Calculated properties

TaWTe4 in P-6m2, Br substituting for Te (next to 3 W), under -3% of biaxial strain in the (0001) plane, 6.25% Br by revPBE (remark: doubtful: the cells may differ in a second way, such as a distortion that only some of them made, so their differences needn't come from the stated change) => DOS near E$_{F}$ (about ±0.4 eV) 0.506 states/eV per atom
γ-MoC in P-6m2, (11-20) surface, 5.8 Å film by DFT-LDA => E$_{vac}$ − E$_{F}$ 4.68 eV; vs experiment: MoC (phase not stated): work function 3.8 eV
rhombohedral tetraaluminium tricarbide, (11$\bar{2}$0) surface, d$_{slab}$ = 5.0 Å by PBE+D3(BJ) => ionization energy 4.50 eV
CoNiSi$_{2}$ in No. 26 by GGA-PBEsol => mean atomic volume 11.6 Å3/atom
Th$_{2}$Ag in No. 140 by PET-MAD-S 1.6 (machine-learned potential) (remark: without LO-TO splitting) => highest-frequency Γ mode without LO–TO splitting 167 cm⁻¹
CsInO$_{2}$ in No. 194, (11$\bar{2}$0) surface, d$_{slab}$ = 8.5 Å by GGA-PBEsol => calculated lowest direct bandgap 1.698 eV
TiNbO$_{4}$ in No. 113, (100) surface, d$_{slab}$ = 7.2 Å by GGA-PBE => E$_{vac}$ − E$_{F}$ 4.53 eV
NiAuSn$_{8}$ in No. 21, (010) surface, d$_{slab}$ = 11.6 Å by r2SCAN meta-GGA => E$_{vac}$ − E$_{F}$ 4.21 eV